Q: What does DFT-r2SCAN give for an O atom (bonded to 1 In and 2 Ga; 2.49 Å from the defect) at interstitial H (charge -1; as H on metal; nearest metals Zn at 1.6 Å, In at 2.1 Å, Zn at 2.1 Å, Ga at 3.0 Å and In at 3.2 Å) in reduced-density amorphous InGaZnO4 (ρ = 4.75 g cm⁻³) (remark: such values missed their lab check; a learned potential made the glass; usually not the lowest form at this charge)?
A: The ¹⁷O quadrupolar coupling constant C_Q is 4.91 MHz and the η (EFG) is 0.23.